Computed values

formula; symmetry; system; functional; WF [eV]; measured
Ag2CdZn; P4/mmm; (102) surface; DFT (r2SCAN); 4.55; -
Zr2NiAs2; P63/mmc; (10-12) surface, no spin; DFT (r2SCAN); 3.75; -
AlB2-type yttrium diboride; No. 191; (11-22)-oriented surface; DFT (r2SCAN); 3.02; -
Ca5Si3; I4/mcm; (112) surface; DFT (PBEsol); 2.38; -
Pd5B; P21/c; (010) surface; RPBE; 4.82; -
Gd2PdAl3; P63/mmc; (11-22) surface; DFT (r2SCAN); 3.50; -
LaPdCd2; No. 63; (010)-oriented surface; DFT (r2SCAN); 2.99; -
Nb5Ru; No. 65; (041)-oriented surface; DFT (r2SCAN); 3.64; -
Zr5NiSb3; No. 193; (10-10)-oriented surface, non-spin-polarized; DFT (r2SCAN); 4.10; -
Ta4CoBe; No. 124; (001)-oriented surface, non-spin-polarized; DFT (r2SCAN); 4.51; -
Na2AgIn2; R-3m; (11-23) surface; DFT (r2SCAN); 2.86; -
Ti6PtSb; Pm-3; (312) surface; DFT (PBEsol); 3.63; -
Ru3Si; No. 123; (110)-oriented surface; DFT (r2SCAN); 4.93; -
Th5Tc3; No. 193; (0001)-oriented surface; DFT (PBEsol); 2.96; -
ThWGe2; No. 62; (010)-oriented surface; r²SCAN+rVV10; 3.82; -
ZnMn2O6; No. 162; (0001)-oriented surface; r²SCAN+U+rVV10; 7.26; -
LuB12 (lutetium dodecaboride); No. 225; (110)-oriented surface; DFT (r2SCAN); 3.71; LuB12 (phase not stated): work function 4.3 eV (compact sample, effective value at 1900 K, thermionic emission)
B1 lanthanum bismuthide; -; (100)-oriented surface; r²SCAN+rVV10; 3.82; -
La5In2; C2/c; (51-1) surface; DFT (r2SCAN); 3.11; -
Th4C3; No. 166; (0001)-oriented surface; r²SCAN+D4; 3.60; -
ZrRh2Cd; Fm-3m; (100) surface; DFT (r2SCAN); 3.86; -
Zr2PtAl3; No. 166; (20-25)-oriented surface; DFT (r2SCAN); 4.04; -
Ti2NbAl; No. 63; (221)-oriented surface; DFT (r2SCAN); 4.31; -
Ni7PdSi8; No. 2; (02-1)-oriented surface, non-spin-polarized; DFT (PBEsol); 4.92; -
Hf3Ge; P42/n; (210) surface; r²SCAN+rVV10; 3.63; -
La4Si3; No. 220; (100)-oriented surface; DFT (PBEsol); 2.22; -
MoIr2; Pnma; (100) surface; DFT (r2SCAN); 4.91; -
Zr5CSb3; P63/mcm; (11-20) surface; DFT (r2SCAN); 4.17; -
La3AlO; Pm-3m; (110) surface; r²SCAN+rVV10; 2.77; -
SmAgAs2; No. 62; (411)-oriented surface; DFT (r2SCAN); 4.29; -
K2Ag4In3; No. 12; (310)-oriented surface; DFT (r2SCAN); 2.83; -
Mn2Pd7Au3; No. 69; (013)-oriented surface; DFT (r2SCAN); 4.95; -